1. BiSb7Te12 [C2/m], Zn on Sb's site: derived from HSE06, and from a hydrogen-like model (on r2SCAN+rVV10's band mass), and from the study of a defect (r2SCAN+rVV10, against HSE06's band edges) formation energy of ionised Zn at the valence-band top 0.49 eV
2. Mg4Se3S [R3m], Ag replacing Mg: the study of a defect (r2SCAN+rVV10, along one configuration coordinate) width of the defect's emission band at half its height, at 300 K 0.34 eV, defect's Huang-Rhys factor 10.2
3. PbCuF6 [P-1], face: (1 1 1): r2SCAN+rVV10 surface energy of the lowest termination of (111) 0.41 J/m²
4. Tl3SiTe3 [P-1]: HSE06 computed band gap 1.44 eV